DFT results

Task: estimate the r2SCAN result for monoclinic Mg$_4$Pt$_3$AuGa$_2$ (space group C2) (+3% (001) biaxial strain, out-of-plane dimension fixed) (remark: without LO-TO splitting).
Answer: highest zone-center phonon frequency 261 cm-1

Task: estimate the PBEsol result for monoclinic Na$_5$H$_3$F$_2$ (space group C2/m) (remark: without LO-TO splitting).
Answer: highest zone-center phonon frequency 862 cm-1

Task: estimate the PBEsol result for orthorhombic Hg$_2$ZnSSe$_2$ (space group Imm2) (fixed Cd$_2$ZnSSe$_2$ cell) (remark: without LO-TO splitting).
Answer: highest zone-center phonon frequency 268 cm-1

Q: What does r2SCAN give for LaNiGe2Sn (space group I4mm) (remark: without LO-TO splitting)?
A: The highest zone-center phonon frequency is 227 cm-1.